First-principles data

| Crystal | System | Theory | Remark | Result |
|---|---|---|---|---|
| OH-terminated α-cristobalite SiO2(101) with 4.9 single Si-OH groups per nm² | band of the Si-O stretch of OH bonded to Si (mixed with the motion of the slab's own bonds; one mode per cell) at the reacting site after the step O-HfCl3* + H2 → O-HfHCl2* + HCl (earlier: HfCl4 binds at O-H and loses Cl as HCl), 1.6 nm² supercell | rev-vdW-DF2 | the product may have lower forms | ⟨d⟩ of the stretching bonds 1.648 Å |
| Si(100)-(2×1), with one H on each dimer atom | band of the C-C stretch of CH3 bonded to C (mixed with the N-C stretch of CH3 bonded to N; N-C stretch of CH2 bonded to C and N; the 2nd highest in wavenumber of 3 such; one mode per cell) at the reacting site after the step Si-H* + Hf(NEtMe)4 → Si-Hf(NEtMe)3* + HNEtMe, 1.2 nm² cell | r²SCAN+rVV10 | the product may have lower forms | ⟨d⟩ of the stretching bonds 1.522 Å; longitudinal Cartesian force constant between the bonded atoms 17.6 eV/Å²; weight of the assigned motion in the band 28 % |
| β-Si3N4(10-10) with 4.5 NH2 and 4.5 NH per nm² | band of the antisymmetric N-H stretch of hydrogen-bonded NH2 bonded to Si (2 modes per cell) at the reacting site before the step N-H* + SiMe3(NMe2) → N-SiMe3* + HNMe2, 1.3 nm² cell | HSE06-D3(BJ) | - | ⟨d⟩ of the stretching bonds 1.013 Å |
| hydroxylated monoclinic HfO2(-111), with 2.3 terminal OH and 2.3 bridging OH per nm² | band of the O-H stretch of hydrogen-bonded OH bonded to two Hf (the lower in wavenumber of 2 such; one mode per cell) at the reacting site after the step O-H* + MoF6 → O-MoF5* + HF, 1.3 nm² cell | rev-vdW-DF2 | other bonds also changed, which the equation doesn't show; the product may have lower forms | ⟨d⟩ of the stretching bonds 1.009 Å |
| clean Rh(111) | band of the C-C stretch of CH bonded to two C and Ru (the lower in wavenumber of 2 such; one mode per cell) at the reacting site after the step RuCp2 → Ru(C5H5)* + C5H5*, 1.0 nm² supercell | r²SCAN+rVV10 | the product may have lower forms | ⟨d⟩ of the stretching bonds 1.426 Å; longitudinal Cartesian force constant between the bonded atoms 28.0 eV/Å² |
| clean Ir(111) | band of the Al-Cl stretch of Cl bonded to Al and Ir (one mode per cell) at the reacting site after the step AlCl3 → AlCl2* + Cl*, 1.0 nm² supercell | rev-vdW-DF2 | the product may have lower forms | ⟨d⟩ of the stretching bonds 2.250 Å |
| clean Ru(0001) | band of the C-H stretch of CH2 bonded to C and two Ru (the higher in wavenumber of 2 such; 2 modes per cell) at the reacting site after the step Et* → CH2=CH2* + H* (earlier: Et is adsorbed alone), 1.0 nm² supercell | rev-vdW-DF2 | the product may have lower forms | ⟨d⟩ of the stretching bonds 1.097 Å |
| clean Mo(110) | band of the C-H stretch of CH3 bonded to three Mo (the 2nd highest in wavenumber of 3 such; one mode per cell) at the reacting site after the step InMe3 → InMe2* + Me*, 1.1 nm² supercell | r²SCAN+rVV10 | the product may have lower forms | ⟨d⟩ of the stretching bonds 1.120 Å; longitudinal Cartesian force constant between the bonded atoms 23.8 eV/Å² |